DFT results

formula  space group  system  theory  remark  result
Al<sub>2</sub>CoRu  I4/mmm  uniaxially strained by +2% along [100]  DFT-PBEsol  -  lattice constant c 11.61 Å; density 7.152 g/cm³; mean distance to the nearest neighbour 2.506 Å; shortest distance from Co to its first shell of neighbours 2.503 Å; longest distance from Co to its first shell of neighbours 2.557 Å; mean transverse strain -0.465 %
NbW<sub>2</sub>VS<sub>8</sub>  Pmm2  -0.8% equibiaxial strain in (010)  PBE+D3(BJ)  -  volume 17.3 Å³ per atom
InSc2AlO6  R3  +1% biaxial strain in the (0001) plane  LAK  -  electron effective mass 0.52 electron masses
Cu<sub>5</sub>YBa<sub>2</sub>S<sub>6</sub>  C2/m  +1.5% equibiaxial strain in (100)  DFT-PBE  -  hole mass (harmonic mean over directions) 0.813 m_e; energy relative to the unstrained cell 3.027 meV/atom; mean in-plane stress, positive in tension 1.631 GPa
copper indium selenide  I-42d  lattice parameters set to CuGaSe<sub>2</sub> values  DFT-PBE  -  mean distance to the nearest neighbour 2.399 Å; mean distance from the In site to its 4 nearest neighbours 2.569 Å
H<sub>2</sub>FeO<sub>2</sub>  -  2D sheet, in-plane ε<sub>xx</sub> = ε<sub>yy</sub> = +0.5%  hybrid DFT (HSE06)  -  ionization energy 2.54 eV
delafossite AgInO2  R-3m  -3.6% biaxial strain in the (10-10) plane  PET-OMAD-S (machine-learned potential)  -  energy relative to the unstrained cell 31.87 meV/atom; mean in-plane stress, positive in tension -9.938 GPa
Al<sub>5</sub>GaP<sub>3</sub>As<sub>3</sub>  P3m1  -2% equibiaxial strain in (0001)  DFT (r2SCAN)  -  volume 21.0 Å³ per atom
LiNbS3  R-3c  -  DFT (r2SCAN)  doubtful: it includes the strain energy of another functional's geometry  formation energy -1.02 eV per atom
In2TeSe  -  sheet  r2SCAN+D3(BJ)  doubtful: it includes the strain energy of another functional's geometry  formation energy -0.49 eV per atom
MgCdZn2Se4  Pm  -  HSE06@PBE  -  calculated band gap 1.97 eV
YLuSe2F2  R-3m  -1.6% biaxial strain in the (0001) plane  DFT-PBE  -  hole mass (harmonic mean over directions) 0.403 m_e; energy relative to the unstrained cell 5.201 meV/atom; mean in-plane stress, positive in tension -2.547 GPa
TiZr<sub>2</sub>HfO<sub>8</sub>  P-42m  +1.5% (001) biaxial strain, out-of-plane dimension fixed  DFT-PBE  -  calculated band gap 3.26 eV
TiWO<sub>4</sub>  Cmmm  uniaxially strained by +1.2% along [001]  DFT-PBE  -  density of states within about 0.2 eV of the Fermi level 0.652 states/eV per atom; energy relative to the unstrained cell 1.319 meV/atom; uniaxial stress, positive in tension 3.240 GPa
PbZn4Se5  I4/mmm  at 1.5 GPa  vdW-DF2  -  volume 23.7 Å³ per atom
ZnHgSTe  P3m1  -  DFT-PBEsol  -  formation energy -0.35 eV per atom
InGaNSb  P3m1  -0.5% biaxial strain in the (0001) plane  DFT (r2SCAN)  doubtful  mean Fermi velocity 4.512 10⁵ m/s
La2Ag2ZnSn  Pc  -  vdW-DF  -  calculated band gap 0.00 eV
ordered CoGe<sub>0.25</sub>Si<sub>0.75</sub>  R3  -  mBJ  -  calculated band gap 0.00 eV
Li4H4SeSO10  P1  +1% uniaxial strain along [100]  DFT-PBEsol  -  electron effective mass 1.10 electron masses
Co<sub>2</sub>Cr<sub>2</sub>VTa  Amm2  -  DFT-PBE  -  volume 12.6 Å³ per atom
NaTl-type lithium aluminide  -  -  DFT (r2SCAN)  without LO-TO splitting  highest zone-center phonon 364 cm⁻¹
gamma-trigermanium tetranitride  Fd-3m  uniaxially strained by -1.5% along [001]  PET-OMAD-S (machine-learned potential)  -  volume 9.9 Å³ per atom
BaLi<sub>4</sub>N<sub>2</sub>  I4<sub>1</sub>/amd  -  PBE+D3(BJ)  -  electron effective mass 0.30 electron masses